First-principles data

HISS gives CoNi (P4/nmm) a calculated band gap of 0.0 eV. vdW-DF-cx predicts that Heusler TiRu2Ga has a calculated band gap of 0.0 eV. r2SCAN gives tetragonal TiCu2Al (P4/mmm) (P4/mmm-type order, 67% pairs of dissimilar atoms) a DOS within ~0.4 eV of E_F of 0.766 states/eV per atom and a configurational energy (Fm-3m ordering taken as zero) of 146.9 meV/atom. optB88-vdW gives orthorhombic TaNb2WTe8 (Imm2) (remark: doubtful: it includes the strain energy of another functional's geometry) an E_f of -0.3 eV/atom.